Calculations on t-Hf0.5Zr0.5O2:Mn (P42/nmc) with 3.12% Mn on the cation sublattice and 1.56% charge-compensating V_O on the O sublattice (zero stress, one Zr16Hf15MnO63 special quasirandom structure (SQS)) with PBEsol (remark: not checked against measurements) yield a minimum pseudocubic lattice parameter of 5.061 Å, an intermediate pseudocubic lattice parameter of 5.061 Å and a pseudocubic long-axis length of 5.163 Å. With LDA, we obtain for t-Hf0.5Zr0.5O2:Sm (P42/nmc) with 6.25% Sm on the cation sublattice and 1.56% charge-compensating V_O on the O sublattice (zero stress, one Hf15Zr15Sm2O63 special quasirandom structure (SQS)) (remark: not checked against measurements; the tetragonal cell is distorted, and is tetragonal only on average) a minimum pseudocubic lattice parameter of 5.044 Å, an intermediate pseudocubic lattice parameter of 5.062 Å and a pseudocubic long-axis length of 5.092 Å.